DFT results

With r2SCAN with hybrid band edges, we obtain for the amorphous Sr0.8Zr0.2O1.2/GaN heterojunction (remark: a learned potential made the glass; this method missed its lab check) a hole barrier of 0.18 eV.

Calculations on the amorphous Ca0.8Si0.2O1.2/GaN heterojunction with r2SCAN with hybrid band edges (remark: a learned potential made the glass; this method missed its lab check) yield a hole barrier of 0.752 eV.